DFT results

According to transition-state theory on r2SCAN+rVV10 (no better than guessing on published processes), the initial uptake of trichloro(cyclopentadienyl)hafnium with no inhibitor on clean Cu(111) vs. amorphous SiO2 with 4.1 OH/nm² (precursor at 10 Pa) (remark: this method missed its lab check on sticking probabilities; first steps on ideal surfaces, not a film's selectivity; one patch of a glass that a learned potential made; the limits are for a further step that takes 1 s or no time; the slab has a lower form; this approach missed its lab check on selectivity; uptake on SiO2 may be too low) has a lower bound on the orders of magnitude by which uptake is faster on Cu(111) than on SiO2 at 150 °C of -1.7, a lower bound on the orders of magnitude by which uptake is faster on Cu(111) than on SiO2 at 250 °C of -3.5, a lower bound on the orders of magnitude by which uptake is faster on Cu(111) than on SiO2 at 350 °C of -4.8, an upper limit of the common logarithm of the uptake rate on Cu(111) divided by that on SiO2, 150 °C of 1.2, an upper limit of the common logarithm of the uptake rate on Cu(111) divided by that on SiO2, 250 °C of 2.2 and an upper limit of the common logarithm of the uptake rate on Cu(111) divided by that on SiO2, 350 °C of 2.8.